Calculated properties

Task: estimate the derived from HSE06, and from the study of doping limits (r2SCAN, against HSE06's band edges) result for Al2CuGa2Ge8Li3N16 (space group Pm, No. 6).
Answer: doping-limit window width 0.88 eV

Task: estimate the derived from HSE06, and from the study of doping limits (r2SCAN, against HSE06's band edges) result for the lithium gallium nitride Li3Ga6N7 (space group R-3m, No. 166).
Answer: doping-limit window width -0.34 eV